{"formula": "beta-silicon nitride", "sg": "P63/m, No. 176", "case": "N_Si, total magnetic moment 0 μB for q = +1 and 1 μB for q = 0", "xc": "DD-r2SCAN", "generalised configuration coordinate offset ΔQ between the +1 and 0 charge states [amu^½ Å]": 3.26, "largest single-atom relaxation between charge states +1 and 0 [Å]": 0.43}
{"formula": "monoclinic hafnia", "case": "Sn_Hf–v_O complex, at the O site with 3 Hf neighbors (average distance 2.08 Å), spin moment 0 μB in the +2 charge state and 1 μB in the +1 charge state, with the +2 charge state in a metastable structure", "xc": "HISS", "remark": "one charge is never the lowest (negative U)", "generalised configuration coordinate offset ΔQ between the +2 and +1 charge states [amu^½ Å]": 3.78, "largest single-atom relaxation between charge states +2 and +1 [Å]": 0.26}